First-principles data

[r2SCAN+D3(BJ)+SOC] orthorhombic Mg4SrBa [Imm2]: formation energy = -0.03 eV per atom
[r2SCAN] RuNi2Cu [P-6m2]: volume = 11.6 Å³ per atom
[MS-PBEl] MnPt8 [I4/mmm]: net magnetic moment = 0.53 μB per atom
[r2SCAN] Cs2SnCl4Br2 [C2/m]: density = 3.780 g/cm³, mean distance to the nearest neighbour = 2.769 Å, lattice constant a = 12.86 Å, lattice constant b = 7.446 Å, lattice constant c = 6.295 Å, β of the conventional cell = 90.51 °
[HISS] WMnAl [I4mm]: calculated band gap = 0.00 eV
[G0W0+BSE] rhombohedral Tl2YCsI6 [R3]: binding energy of the lowest direct exciton = 0.754 eV, energy of the lowest bright exciton = 4.289 eV, refractive index at 589 nm with excitons = 2.056
[HSE06] orthorhombic ZrGe2C3 [Imm2], constrained to the ZrSi2C3 lattice: calculated band gap = 1.35 eV
[PBEsol] SrAuIn [P-1]: volume = 26.0 Å³ per atom
[vdW-DF2] hexagonal AgTi4C2Sb [P-6m2]: formation energy = -0.51 eV per atom
[HSE06] orthorhombic AlInSbBi [Pmm2]: lowest optical phonon at the zone centre (negative if imaginary) = 43.66 cm⁻¹
[PBEsol] rhombohedral Al2ScYN4 [R3m], ε_biax = -0.8% in the (10-10) plane: calculated smallest direct gap = 1.139 eV
[r2SCAN] monoclinic ZnBe3SeTe3 [Pm], ε_biax = +2% in the (100) plane: calculated smallest direct gap = 1.951 eV
[PET-OMat-S (machine-learned potential)] orthorhombic Cd5SSe3Te [Imm2]: shear modulus (Hill average) = 15.38 GPa, Young's modulus (Hill average) = 41.31 GPa, Poisson's ratio (Hill average) = 0.343, longitudinal speed of sound in a polycrystal = 3.500 km/s, transverse speed of sound in a polycrystal = 1.712 km/s, elastic Debye temperature = 183.6 K
[PET-OMat-S (machine-learned potential)] Ag2SnTe3 [Cmc21]: lowest optical phonon at the zone centre (negative if imaginary) = 19.15 cm⁻¹, mean lattice thermal conductivity at 300 K = 0.911 W/(m K), mean lattice thermal conductivity at 300 K with a single isotope of each element = 0.913 W/(m K)
[PBEsol] monoclinic Cd2Cs2OSe2 [C2/m]: elastic Debye temperature = 170.7 K
[LDA] Sn2Si3Ge3 [Cm]: longitudinal speed of sound in a polycrystal = 5.354 km/s, transverse speed of sound in a polycrystal = 3.204 km/s, elastic Debye temperature = 369.5 K